melilite-type Sr$_2$ZnGe$_2$OS$_6$; r²SCAN; highest mode slope: 4.0 cm-1/GPa; highest mode Gruneisen parameter: 0.29; least Gruneisen parameter of modes from 50 cm-1: 0.1; bulk modulus: 49 GPa